{"formula": "Mg4PBr5", "sg": "P-62m", "case": "(10-10) surface plane, 20.4 Å thin film", "xc": "revPBE+D3(BJ)", "remark": "doubtful: it includes the strain energy of another functional's geometry", "E_surf [J/m^2]": 0.25}
{"formula": "Ga2AsSb", "sg": "P3m1", "case": "(11-20) surface plane, 4.2 Å thin film", "xc": "r²SCAN", "E_surf [J/m^2]": 0.43}
{"formula": "Lu2Pt2BiSb", "sg": "R3m", "case": "(11-20) surface plane, 9.2 Å thin film", "xc": "PET-OMAD-S (machine-learned potential)", "E_surf [J/m^2]": 1.15}
{"formula": "Cr2AsSb", "sg": "P-6m2", "case": "(11-20) surface plane, 5.7 Å thin film", "xc": "MACE-MPA-0 (machine-learned potential)", "E_surf [J/m^2]": 1.09}
{"formula": "MnCoPdNi", "sg": "Pmm2", "case": "(110) surface plane, 4.3 Å thin film", "xc": "SevenNet-0 (machine-learned potential)", "E_surf [J/m^2]": 1.18}
{"formula": "PtNiSi2", "sg": "P4mm", "case": "(110) surface plane, 9.2 Å thin film", "xc": "revPBE", "remark": "doubtful: it includes the strain energy of another functional's geometry", "E_surf [J/m^2]": 0.66}
{"formula": "tantalum phosphide (TaP)", "sg": "P-6m2", "case": "(11-20) surface plane, 6.6 Å thin film", "xc": "LDA", "remark": "doubtful: it includes the strain energy of another functional's geometry", "E_surf [J/m^2]": 2.82}
{"formula": "Ti2W3", "sg": "C2/m", "case": "(100) surface plane, 12.9 Å thin film", "xc": "GGA-PBEsol", "E_surf [J/m^2]": 3.50}
{"formula": "Lu2Al2GeSi", "sg": "Imm2", "case": "(100) surface, 5.9 Å film", "xc": "MACE-MPA-0 (machine-learned potential)", "remark": "doubtful: the cell's symmetry or starting geometry may have kept it from a lower structure", "E_surf [J/m^2]": 0.94}
{"formula": "GaInAsSb", "sg": "R3m", "case": "(11-20) surface, 8.8 Å film", "xc": "GGA-PBE", "E_surf [J/m^2]": 0.29}
{"formula": "PtPdSi2", "sg": "Pmn21", "case": "(100) surface plane, 5.3 Å thin film", "xc": "SevenNet-0 (machine-learned potential)", "E_surf [J/m^2]": 0.85}
{"formula": "TiGeSi", "sg": "Imm2", "case": "(010) surface plane, 3.5 Å thin film", "xc": "r²SCAN", "remark": "doubtful: it includes the strain energy of another functional's geometry", "E_surf [J/m^2]": 1.24}
{"formula": "SnPtSe4", "sg": "Imma", "case": "(110) surface plane, 5.4 Å thin film", "xc": "r²SCAN", "remark": "doubtful: it includes the strain energy of another functional's geometry", "E_surf [J/m^2]": 0.48}
{"formula": "AgS", "sg": "C2/c", "case": "(010) surface plane, 6.4 Å thin film", "xc": "PW91", "E_surf [J/m^2]": 0.76}
{"formula": "ZrWC2", "sg": "P-6m2", "case": "(11-20) surface plane, 4.6 Å thin film", "xc": "MACE-MPA-0 (machine-learned potential)", "E_surf [J/m^2]": 2.86}
{"formula": "Ir2ZnSi2", "sg": "P-3m1", "case": "(0001) surface plane, 16.5 Å thin film", "xc": "WC", "remark": "doubtful: it includes the strain energy of another functional's geometry", "E_surf [J/m^2]": 1.45}
{"formula": "CoFe", "sg": "R-3m", "case": "(11-20) surface plane, 7.6 Å thin film", "xc": "GGA-PBE", "E_surf [J/m^2]": 2.38}
{"formula": "w-aluminum nitride", "case": "(10-10) surface plane, 10.8 Å thin film", "xc": "PET-OMAD-S (machine-learned potential)", "E_surf [J/m^2]": 2.25}
{"formula": "Ti3Nb3Bi2", "sg": "R32", "case": "(10-10) surface plane, 8.7 Å thin film", "xc": "GGA-PBEsol", "E_surf [J/m^2]": 1.62}
{"formula": "Ta2NbGe6", "sg": "C222", "case": "(001) surface, 6.8 Å film", "xc": "LDA", "remark": "doubtful: it includes the strain energy of another functional's geometry", "E_surf [J/m^2]": 2.22}
{"formula": "YbMg2Sb2", "sg": "P-3m1", "case": "(0001) surface plane, 22.2 Å thin film", "xc": "GGA-PBEsol", "E_surf [J/m^2]": 0.59}
{"formula": "Cd2HgTe3", "sg": "I-4m2", "case": "(100) surface plane, 4.7 Å thin film", "xc": "LDA", "remark": "doubtful: it includes the strain energy of another functional's geometry", "E_surf [J/m^2]": 0.34}
{"formula": "B19 TiPd", "sg": "Pmma", "case": "(100) surface, 11.5 Å film", "xc": "optB86b-vdW", "remark": "doubtful: it includes the strain energy of another functional's geometry", "E_surf [J/m^2]": 2.06}
{"formula": "strontium hexaboride (SrB6)", "sg": "Pm-3m", "case": "(110) surface plane, 14.8 Å thin film", "xc": "GGA-PBE", "remark": "doubtful: the cell isn't fully relaxed", "E_surf [J/m^2]": 2.86}
{"formula": "cupric oxide (CuO)", "sg": "P42/mmc", "case": "(101) surface plane, 7.6 Å thin film", "xc": "SevenNet-0 (machine-learned potential)", "E_surf [J/m^2]": 0.60}
{"formula": "BeTiB", "sg": "P-6m2", "case": "(11-20) surface plane, 9.8 Å thin film", "xc": "GGA-PBEsol", "remark": "doubtful: it includes the strain energy of another functional's geometry", "E_surf [J/m^2]": 3.51}
{"formula": "ZrTiSi4", "sg": "F222", "case": "(110) surface, 4.2 Å film", "xc": "GGA-PBE", "remark": "doubtful: it includes the strain energy of another functional's geometry", "E_surf [J/m^2]": 1.76}
{"formula": "titanium orthosilicate (TiSiO4)", "sg": "P21", "case": "(001) surface plane, 4.8 Å thin film", "xc": "AM05", "remark": "doubtful: it includes the strain energy of another functional's geometry", "E_surf [J/m^2]": 1.21}
{"formula": "RhGe", "sg": "Pnma", "case": "(001) surface, 6.5 Å film", "xc": "rev-vdW-DF2", "remark": "doubtful: it includes the strain energy of another functional's geometry", "E_surf [J/m^2]": 1.74}
{"formula": "anhydrite (calcium sulfate)", "case": "(001) surface plane, 3.5 Å thin film", "xc": "GGA-PBEsol", "E_surf [J/m^2]": 0.40}
{"formula": "tetragonal rutile vanadium dioxide", "case": "(100) surface plane, 9.1 Å thin film", "xc": "LDA", "E_surf [J/m^2]": 1.18}
{"formula": "hcp yttrium", "case": "(10-11) surface plane, 10.9 Å thin film", "xc": "WC", "remark": "doubtful: it includes the strain energy of another functional's geometry", "E_surf [J/m^2]": 1.08}